Computed values

[HSE] Pt5Zn in Cmmm: average DOS within approximately ±0.2 eV of the Fermi level = 0.618 states/eV per atom
[HISS] HfPd2P2 in P-3m1: average DOS within approximately ±0.2 eV of the Fermi level = 0.514 states/eV per atom
[HSE03] L11 PtCu, (11-20) in-plane biaxial strain of +1.5%: average DOS within approximately ±0.2 eV of the Fermi level = 0.323 states/eV per atom, mean Fermi velocity ⟨vF⟩ = 10.04 10⁵ m/s, E_strain = 7.043 meV atom⁻¹, mean in-plane stress σ∥ (positive = tensile) = 5.380 GPa
[GGA-PBEsol] CaAuHg3 in I4mm: average DOS within approximately ±0.2 eV of the Fermi level = 0.445 states/eV per atom, single-crystal elastic constant C11 = 52.11 GPa, single-crystal elastic constant C12 = 59.34 GPa, single-crystal elastic constant C13 = 49.94 GPa, single-crystal elastic constant C33 = 98.89 GPa, single-crystal elastic constant C44 = 13.72 GPa
[PBEsol+SOC] RuNi in P4/nmm: average DOS within approximately ±0.2 eV of the Fermi level = 1.308 states/eV per atom, mean Fermi velocity ⟨vF⟩ = 3.416 10⁵ m/s
[rVV10] NiPS in P3m1: average DOS within approximately ±0.2 eV of the Fermi level = 0.402 states/eV per atom, mean Fermi velocity ⟨vF⟩ = 5.805 10⁵ m/s
[LAK] PdMnO2 in R-3m, in the unit cell of PdCoO2: average DOS within approximately ±0.2 eV of the Fermi level = 0.395 states/eV per atom, mean Fermi velocity ⟨vF⟩ = 3.087 10⁵ m/s, spin polarization near the Fermi level = -58.49 %, highest spin moment of any atom = 2.188 μB
[SG4] Lu2Pd2Si in Immm (remark: doubtful): average DOS within approximately ±0.2 eV of the Fermi level = 0.620 states/eV per atom
[TPSS] RhGeO4 in Cmmm, -1% uniaxial strain along [010]: average DOS within approximately ±0.2 eV of the Fermi level = 0.466 states/eV per atom
[r²SCAN] CaIr2O6 in P-31m, in the unit cell of BaIr2O6: average DOS within approximately ±0.2 eV of the Fermi level = 0.528 states/eV per atom, spin polarization near the Fermi level = -92.87 %, highest spin moment of any atom = 1.093 μB
[GGA-PBEsol] MgCdInBi in Pmmm, -2.4% uniaxial strain along [001], other dimensions held: average DOS within approximately ±0.2 eV of the Fermi level = 0.413 states/eV per atom, mean Fermi velocity ⟨vF⟩ = 9.417 10⁵ m/s, E_strain = 3.298 meV atom⁻¹, uniaxial stress (tension positive) = -1.710 GPa
[LDA] FeGa2Si in P63/mmc: average DOS within approximately ±0.2 eV of the Fermi level = 0.396 states/eV per atom
[r2SCAN+D3(BJ)] Pd4S in P-421c, +2% uniaxial strain along [110], other dimensions held: average DOS within approximately ±0.2 eV of the Fermi level = 0.504 states/eV per atom, E_strain = 4.028 meV atom⁻¹, uniaxial stress (tension positive) = 4.322 GPa
[r²SCAN] InGa2N2As in P3m1, (10-10) in-plane biaxial strain of +2.4%: average DOS within approximately ±0.2 eV of the Fermi level = 0.098 states/eV per atom, E_strain = 12.17 meV atom⁻¹, mean in-plane stress σ∥ (positive = tensile) = 4.637 GPa
[OFR2] Ba2CuZnO4 in P4/mmm: average DOS within approximately ±0.2 eV of the Fermi level = 0.088 states/eV per atom
[PBEsol+SOC] InSn in P4/mmm: average DOS within approximately ±0.2 eV of the Fermi level = 0.507 states/eV per atom, mean Fermi velocity ⟨vF⟩ = 11.07 10⁵ m/s
[GGA-PBEsol] CoPdPt2N in P4/mmm: average DOS within approximately ±0.2 eV of the Fermi level = 1.241 states/eV per atom, spin polarization near the Fermi level = -39.05 %, highest spin moment of any atom = 1.335 μB
[HISS] Mo2Si3C5 in R3m, under biaxial strain of +2% in the (0001) plane, other dimensions fixed: average DOS within approximately ±0.2 eV of the Fermi level = 0.274 states/eV per atom, E_strain = 15.73 meV atom⁻¹, mean in-plane stress σ∥ (positive = tensile) = 11.02 GPa
[vdW-DF3-opt1] rock-salt ZrN in Fm-3m, +1.5% uniaxial strain along [111]: average DOS within approximately ±0.2 eV of the Fermi level = 0.332 states/eV per atom, mean Fermi velocity ⟨vF⟩ = 10.01 10⁵ m/s, E_strain = 2.577 meV atom⁻¹, uniaxial stress (tension positive) = 4.728 GPa
[HSE] LaY2Cd in P4/mmm: average DOS within approximately ±0.2 eV of the Fermi level = 0.966 states/eV per atom, mean Fermi velocity ⟨vF⟩ = 3.367 10⁵ m/s
[GGA-PBEsol] Sc2NiBi in Amm2: average DOS within approximately ±0.2 eV of the Fermi level = 0.621 states/eV per atom, mean Fermi velocity ⟨vF⟩ = 2.857 10⁵ m/s, Hill-averaged shear modulus GH = 43.45 GPa, aggregate Young's modulus Y (VRH) = 111.7 GPa, Hill-averaged Poisson ratio = 0.285, longitudinal wave velocity of the polycrystalline aggregate = 4.469 km s⁻¹
[WC] HfTi2N2 in Immm: average DOS within approximately ±0.2 eV of the Fermi level = 0.397 states/eV per atom
[HSE] Ru6Ge2Si in P-6, in the unit cell of Pd6Ge2Si: average DOS within approximately ±0.2 eV of the Fermi level = 0.548 states/eV per atom
[MS2] Lu2SiSe in P4/mmm: average DOS within approximately ±0.2 eV of the Fermi level = 0.186 states/eV per atom, mean Fermi velocity ⟨vF⟩ = 5.824 10⁵ m/s
[GGA-PBEsol] LiBeP in P63/mmc: average DOS within approximately ±0.2 eV of the Fermi level = 0.054 states/eV per atom
[PBEsol+SOC] MoPt2 in Immm: average DOS within approximately ±0.2 eV of the Fermi level = 0.635 states/eV per atom, mean Fermi velocity ⟨vF⟩ = 4.857 10⁵ m/s
[MS0] TaMn4Pt in F-43m (remark: doubtful: the average over energy may be far from the value at the Fermi level itself, and can even change the other way): average DOS within approximately ±0.2 eV of the Fermi level = 1.320 states/eV per atom
[r²SCAN] Mo4AlSiN2 in P-6m2, in the unit cell of Ti4AlSiN2: average DOS within approximately ±0.2 eV of the Fermi level = 0.942 states/eV per atom
[HSE] NaCu4P3 in R-3m: average DOS within approximately ±0.2 eV of the Fermi level = 0.342 states/eV per atom
[WC] Ti2MoAl in P4/mmm: average DOS within approximately ±0.2 eV of the Fermi level = 0.672 states/eV per atom, mean Fermi velocity ⟨vF⟩ = 3.510 10⁵ m/s
[GGA-PBEsol] CaAu2Al in P63/mmc: average DOS within approximately ±0.2 eV of the Fermi level = 0.374 states/eV per atom, Hill-averaged shear modulus GH = 36.65 GPa, aggregate Young's modulus Y (VRH) = 93.86 GPa, single-crystal elastic constant C11 = 153.4 GPa, single-crystal elastic constant C12 = 77.83 GPa, single-crystal elastic constant C13 = 44.12 GPa
[MS0] WNb in Fd-3m, in the unit cell of TaNb: average DOS within approximately ±0.2 eV of the Fermi level = 0.740 states/eV per atom, mean Fermi velocity ⟨vF⟩ = 6.583 10⁵ m/s